Simulation summary

formula; symmetry; method; remark; formation energy [eV per atom]; experimental value
Cr₃W₃Ge₂; R32; GGA-PBEsol; -; -0.03; -
PdAu₂AgIn₂; R3m; GGA-PBEsol; -; -0.10; -
ilmenite NiTiO₃; -; HSE; "not the ground state; doubtful: it includes the strain energy of another functional's geometry"; -2.53; formation enthalpy -1201 kJ/mol (298 K)
Lu₆Te₂S; C2/m; r²SCAN; -; -0.95; -
ordered Sn₀.₂Ge₀.₇Si₀.₁; Cm; GGA-PBEsol; -; 0.04; -
Ga₅NAs₃Sb; R3m; WC; doubtful: it includes the strain energy of another functional's geometry; -0.14; -
WZrSe₃Te; P3̄m1; rev-vdW-DF2; -; -0.71; -
In₃BAs₂Sb₂; Pmm2; PET-MAD-S 1.6 (machine-learned potential); -; 0.02; -
LiLaNiSi; F4̄3m; r²SCAN; -; -0.40; -
Hg2Cd3S3Te2; R3m; revTPSS; doubtful: it includes the strain energy of another functional's geometry; -0.29; -
Ca₂CrP₃; P1̄; HSE; -; -0.63; -
KHg2F5; Immm; PBEsol+D3; doubtful: it includes the strain energy of another functional's geometry; -2.01; -